First-principles data

Task: estimate the binary-encounter-Bethe (BEB) theory on G0W0 levels//ωB97X-D3(BJ) result for gaseous Rh(MeCp)(CO)2 (name: dicarbonyl(methylcyclopentadienyl)rhodium) (remark: not checked against measurements).
Answer: total ionization cross section at an incident electron energy of 50 eV 25.3 Å², total ionization cross section at an incident electron energy of 70 eV 27.0 Å², total ionization cross section at an incident electron energy of 100 eV 26.6 Å², total ionization cross section at an incident electron energy of 200 eV 21.6 Å², total ionization cross section at an incident electron energy of 500 eV 13.0 Å² and total ionization cross section at an incident electron energy of 1000 eV 7.93 Å²

Task: estimate the rev-vdW-DF2 result for an ordered monolayer of the thiol C11H22S (R-SH → RS* + ½ H2, R = undec-10-enyl) on clean Ni(111) single-crystal surface (remark: this kind of calculation missed its lab check).
Answer: grafting density σ with minimum energy per molecule (σ = 3.85, 4.81 or 5.5) 5.50 molecules/nm²

Q: What does r²SCAN give for an ordered alloy with S substituting for 1 of 16 Si atoms in Si [Fd-3m] (Si15S (R3m), uncharged cell, stretched in the [111] direction with all other strains free to relax) (remark: the cell distorts with no load, and only one orientation of that was followed; a metastable form, as the cell has a lower one with no load)?
A: The lateral strain normal to both the tensile axis and [1-10] at 1% elongation is -0.2 %, the lateral strain normal to both the tensile axis and [1-10] at 2.5% elongation is -0.5 %, the lateral strain normal to both the tensile axis and [1-10] at 5% elongation is -0.9 %, the lateral strain normal to both the tensile axis and [1-10] at 7.5% elongation is -1.3 %, the lateral strain normal to both the tensile axis and [1-10] at 10% elongation is -1.6 % and the lateral strain normal to both the tensile axis and [1-10] at 12.5% elongation is -1.8 %.

Q: What does HSE06 ΔSCF on r²SCAN+rVV10 geometries give for a surface Zn atom (bonded to 3 O, and to C of the adsorbate; 0.3 Å above the adsorbate-free surface's top heavy atom) beside the adsorbed product of the step InMe3 → InMe2* + Me* on wurtzite (B4) ZnO with a bare (10-10) surface (areal coverage of 0.75 per square nanometer) (remark: its lab check passed, but had no case like this; its calibration, in a metal, may not carry over; the product may have lower forms)?
A: The Zn 2p3/2 binding energy (referenced to the vacuum level of the adsorbate-free surface, calibrated to one measured line) is 1025.80 eV.

Task: estimate the rev-vdW-DF2 result for the reaction Ti(CH2)(CH3)Cp2* → Ti(CH3)Cp2* + CH2* on Si/Ti-terminated Ti5Si3(0001) (remark: this method puts whole depositions too far uphill; a bond is so stretched that an adsorbate may be little more than its pieces; the program warned about an electronic state; an adsorbate's ring lies on the surface, and has nearly left its metal).
Answer: ΔE of reaction with adsorbates at infinite separation -1.80 eV

Task: estimate the r²SCAN on r²SCAN+rVV10 geometries result for a Hf atom (bonded to 4 Cl, and to 2 O of the surface) of intact adsorbed HfCl4 on OH-terminated amorphous Ta2O5 (4.7 OH nm⁻²) (areal coverage of 0.79 per square nanometer) (remark: one small patch, and a learned potential made the glass; the surface is metastable, as it has a lower form).
Answer: ground-state Bader charge of Hf 2.49 e, final-state Bader charge of Hf, including the core-hole charge 2.53 e and Bader electrons gained by the adsorbate upon core-hole creation (overestimates the charge transfer) 0.31

Task: estimate the r²SCAN result for a tantalum atom occupying a hafnium lattice site adjacent to a magnesium atom occupying a hafnium lattice site in ordered Hf0.5Zr0.5O2 [Pc] (ordered phase of the alloy, minimum-energy defect configuration at each q) (remark: not checked against measurements).
Answer: defect relaxation volume for q = 0 -2.3 Å^3

Q: What does transition-state theory with Eckart tunneling on ωB97M-V//ωB97X-D3(BJ) give for the gas-phase silylation SnCl2 + SiHCl3 → Sn(SiCl3)Cl + HCl (remark: not checked against measurements)?
A: The log10(k_∞/k_coll) at 100 °C is -24.7, the log10(k_∞/k_coll) at 200 °C is -20.6, the log10(k_∞/k_coll) at 300 °C is -17.9 and the log10(k_∞/k_coll) at 400 °C is -16.0.

Task: estimate the HSE06 on r²SCAN+rVV10 geometries result for Zn/Sn co-doped rocksalt AlN with 4.17% Zn and 4.17% Sn on the cation sites (zero stress, one Al44Zn2Sn2N48 special quasirandom structure (SQS)) (remark: the same calculation in r2SCAN+rVV10 missed its lab check).
Answer: total energy difference with respect to the wurtzite phase 356.2 meV per formula unit

Q: What does r²SCAN + one-dimensional multiphonon theory with HSE06 coupling give for a vacant gallium site adjacent to a sulfur atom occupying an oxygen lattice site in beta-Ga2O3 (Ga site: 4-fold O coordination, mean distance 1.84 Å, O site: 3-fold Ga coordination, mean distance 1.87 Å, net moment 1 μB (q = +2) and 0 μB (q = +1), metastable geometry for q = +1) (remark: it has rearranged away from the named sites; one charge is never the lowest (negative U); the same atoms are lower as another defect; from an extrapolated curve; near or past the s-wave limit, so it only shows fast capture; such values missed their lab check badly, and real capture can be far faster)?
A: The direct multiphonon-emission cross section for conduction-band electron capture at 300 K, q = +2 is 8e-13 cm².

Q: What does r²SCAN-D4/SMD//B3LYP-D4 give for water-induced Si–O bond scission in aqueous SiF3-OSi(OH)3 (a molecular model of SiO2) (no added explicit waters, c(etchant) = 1 mol dm⁻³, via an associative pathway) (remark: this method missed its lab check)?
A: The Gibbs free energy of the reactant complex relative to the separated reactants at 25 °C is 1.9 kJ/mol, the Gibbs free energy of the first transition state (Si-O bond formation) relative to the separated reactants at 25 °C is 21.3 kJ/mol, the ΔG for forming the first intermediate, an adduct, from the separate reactants at 25 °C is 17.2 kJ/mol, the G_rel of the 2nd TS (H transfer, 25 °C, reference: reactants at infinite separation) is 107.3 kJ/mol, the ΔG of the second intermediate vs. separated reactants (adduct, 25 °C) is 39.0 kJ/mol and the TS3 free energy vs. free reactants (Si-O bond rupture, 25 °C) is 39.7 kJ/mol.

Task: estimate the r²SCAN result for an O atom (bonded to 1 In, 1 Ga and 1 Zn; 3.82 Å from the defect) at an O vacancy (charge 0; the missing O was bonded to 1 In and 2 Ga; nearest metals In at 1.6 Å, Ga at 1.8 Å, Ga at 2.1 Å, In at 2.9 Å and In at 3.6 Å) in amorphous indium gallium zinc oxide with an atomic ratio of In:Ga:Zn = 2:3:1 (remark: not checked against measurements; a learned potential made the glass; with the core hole its sign may differ).
Answer: O 1s BE shift (initial state only) vs. mean O BE of the defect-free film -0.21 eV and initial-state O 1s core-level binding energy shift relative to the same atom in the defect-free structure -0.21 eV

Task: estimate the RPBE result for a Si dangling bond (backed by three C) near the interface of Al2O3 on 4H-SiC(0001) (0.8 Å into the 4H-SiC from interface 1, the Si face, (0001), of 4H-SiC against Al2O3, total charge 0, reaction: Si• + NH3 → Si-NH2 + H) (remark: one path at one site in one model; an end point may not be fully relaxed; more than one step, with one saddle converged; the path dips below its start; not checked against measurements).
Answer: forward activation energy 0.36 eV

Task: estimate the r²SCAN+rVV10 result for perovskite PbTiO3 with 2 Zr for Ti in 8 formula units (one quasi-random cell, stress-free, space group P4mm, pseudocubic axes a ≤ b ≤ c) (remark: not checked against measurements; functionals give different forms of the perovskite cell).
Answer: a-axis lattice constant 3.932 Å, length of lattice vector b 3.932 Å, c lattice parameter 4.257 Å, volume per f.u. 65.83 Å^3 and average bond angle at the anions bridging octahedra 165.7 deg

Q: What does HSE give for an iridium atom occupying a zinc lattice site in ordered Mg0.125Zn0.875Se [F-43m] (alloy with ordered site occupancy, 4b crystallographic site with 4 adjacent selenium atoms, 2.47 Å away on average)?
A: The distance between Ir and its nearest neighbor Se in the +2 charge state is 2.38 Å, the off-centre displacement of the Ir atom at charge +2 is 0.05 Å, the distance between Ir and its nearest neighbor Se in the +1 charge state is 2.40 Å, the off-centre displacement of the Ir atom at charge +1 is 0.05 Å, the distance between Ir and its nearest neighbor Se in the 0 charge state is 2.49 Å and the off-centre displacement of the Ir atom at charge 0 is 0.01 Å.

Task: estimate the r²SCAN+rVV10 result for the etch step *WF5 + *F → WF6(g) (the W is an adatom, and takes F from the terrace) on W(110) with 0.9 F/nm² on the terrace (periodic surface cell, 1.13 nm² in area) (remark: not checked against measurements; a higher saddle may lie on the way; its electronic state is in doubt; the path was followed in a higher electronic state; the saddle may be that of another motion).
Answer: reverse barrier from the adsorbed products 0.39 eV

Task: estimate the r²SCAN result for ZnTe (F-43m) with Li on 1.56% of the Zn sites (2.8×10²⁰ cm⁻³) (periodic array of neutral dopants, at the undoped r2SCAN+rVV10 lattice, no spin-orbit coupling) (remark: not checked against measurements).
Answer: E_VBM − E_F (pristine host, rigid bands, equal hole concentration) 0.102 eV and electronic density of states at E_F from the undoped band structure, held rigid with the same number of valence band holes 4.2e+21 per eV per cm³

Task: estimate the LAK on r²SCAN geometries result for a Ga atom (bonded to 4 O; 3.80 Å from the defect) at an O vacancy holding two H (charge 0; as two H on metals; the missing O was bonded to 1 Ga and 3 Zn; nearest metals Zn at 2.0 Å, Ga at 2.2 Å, Zn at 2.3 Å, Zn at 2.3 Å and Ga at 3.3 Å) in amorphous Ga-Zn oxide (Ga:Zn = 1:2) (remark: such values missed their lab check; a learned potential made the glass).
Answer: nuclear quadrupole coupling constant C_Q of ⁷¹Ga -14.9 MHz

Task: estimate the GGA-PBEsol result for cation-codoped polar orthorhombic ZrO2 containing Y (6.25% of cation sites) and W (3.12% of cation sites) (zero stress, single Zr29Y2WO64 SQS, single domain, axis 1 ∥ long axis, axis 3 ∥ P (fluorite reference)) (remark: not checked against measurements).
Answer: stiffness coefficient C44 79 GPa, stiffness coefficient C55 80 GPa and stiffness coefficient C66 115 GPa

Task: estimate the optB88-vdW//rev-vdW-DF2 result for the reaction Al(Me-amd)Cl2* → Al(Me-amd)Cl* + Cl* on Al-terminated Ni2Al3(10-11) (Me-amd: N,N'-dimethylacetamidinate) (remark: the same calculation in rev-vdW-DF2 missed its lab check; the barrier may be far too high, as the path may not begin at the reactant's lowest pose).
Answer: transition-state energy relative to the adsorbed reactant 0.57 eV and transition-state level on the energy profile, with the gas-phase reactant as zero -2.28 eV

Q: What does r²SCAN ΔSCF on r²SCAN+rVV10 geometries give for an F atom (bonded to Si) of intact adsorbed SiF4 on amorphous HfO2 with 6.7 F atoms/nm² (areal coverage of 0.84 per square nanometer) (remark: its lab check passed, but had no case like this; one small patch, and a learned potential made the glass; the surface is metastable, as it has a lower form; a bond of the surface opens)?
A: The F 1s binding energy (referenced to the vacuum level of the adsorbate-free surface, calibrated to one measured line) is 692.08 eV.

Q: What does r²SCAN+rVV10//rev-vdW-DF2 give for SiH2Cl2* dissociation to SiH2Cl* and Cl* on N(CH3)2-precovered (3.7 nm⁻²), Si-terminated C54-TiSi2(111) (slab area 1.36 × 10⁻¹⁴ cm² per cell) (remark: the same calculation in rev-vdW-DF2 missed its lab check on clean surfaces' barriers; the layer rearranges into a higher form than its reference, and a lower one may exist; any barrier to entering the layer is left out)?
A: The transition-state level on the energy profile, with the gas-phase reactant as zero is 0.75 eV.

Q: What does harmonic transition-state theory on RPBE//rev-vdW-DF2 give for SiH2Cl2* → SiHCl2* + H*, Ni/Si-terminated NiSi(111), 1.9 Me-amd nm⁻² precoverage (1.54 nm² cell, Me-amd: N,N'-dimethylacetamidinate) (remark: the layer rearranges into a higher form than its reference, and a lower one may exist; the barrier may be too high, as the path starts above the reactants' lowest state; the search may have missed a lower arrangement of the layer; the saddle is mainly another motion than the bond's breaking)?
A: The base-10 logarithm of the per-site reverse rate constant in s⁻¹ at 300 °C and unit coverages is 0.1.

Task: estimate the HSE result for magnesium at an interstitial site in ordered Ga0.5Al0.5Sb [P-4m2] (ordered phase of the alloy) (remark: a further charge may be stable; a lower state may be missing; this method missed its lab check).
Answer: highest stable charge state 2 e